Simulation summary

Calculations on AgCuHgPbS4 [I-4] with WC yield a theoretical band-gap energy of 0.00 eV.
Calculations on Ta5NbC3 [P31m] (on the lattice of Hf5NbC3) with HSE06 yield a theoretical band-gap energy of 0.00 eV.